Task: estimate the PET-OMat-S (machine-learned potential) result for WNb5 in C2/m (at the lattice parameters of WMo5).
Answer: lowest optical phonon at the zone centre (negative if imaginary) 145.6 cm⁻¹